DFT results

crystal	space group	system	theory	result	experiment
indium phosphide InP	-	-1.2% biaxial strain in the (110) plane	PBE	density ρ 4.678 g/cm^3; mean NN distance 2.556 Å; shortest bond length from In to its first coordination sphere 2.556 Å; distance from In to its farthest first-shell neighbor 2.568 Å; out-of-plane strain normal to (110) 0.830 %	unstrained InP (zincblende, F-43m): density 4810 kg/m³ (298 K)
Ge2Y2O5	P-3m1	-	r2SCAN+rVV10	density ρ 5.120 g/cm^3; mean NN distance 2.285 Å; length of lattice vector a 3.463 Å; unit-cell edge length c 12.59 Å; average Y-site bond length (3 nearest neighbors) 2.138 Å	-
Mg2NbTe2	P63/mmc	-	PBE+D3(BJ)	density ρ 5.576 g/cm^3; mean NN distance 2.766 Å; length of lattice vector a 4.625 Å; unit-cell edge length c 12.75 Å; average Nb-site bond length (6 nearest neighbors) 3.071 Å	-
yttrium gallium aluminum nitride YGa2AlN4	Pm, monoclinic	-	LDA	density ρ 5.251 g/cm^3; mean NN distance 1.927 Å; length of lattice vector a 5.212 Å; lattice parameter b 3.277 Å; unit-cell edge length c 5.763 Å; conventional-cell β 90.20 °	-